Computed values

crystal & space group & case & theory & remark & defect formation energy [eV] \\
\hline
triclinic Ag$_{8}$In$_{2}$Sn & P-1 & neutral vacant In site (VIn), 33-atom cell, from the pure elements & HSE06 & doubtful: it includes the strain energy of another functional's geometry & 0.8 \\
orthorhombic Pt$_{5}$Zn$_{3}$ & Cmmm & neutral Zn on the Pt site (ZnPt) (site 1 of 3), 32-atom cell, Pt-rich & r2SCAN & - & 0.4 \\
orthorhombic Ga$_{3}$AlP$_{2}$As$_{2}$ & Fmm2 & neutral vacant Ga site (VGa) (site 1 of 2), 32-atom cell, from the pure elements & rMS-RPBEl & doubtful: it includes the strain energy of another functional's geometry & 3.9 \\
monoclinic ordered GaTe$_{0.375}$Se$_{0.625}$ & Cm & neutral Cu in an interstitial position (Cu$_\text{i}$), 32-atom cell, from the pure elements & HSE06+D3(BJ) & doubtful: it includes the strain energy of another functional's geometry & 1.8 \\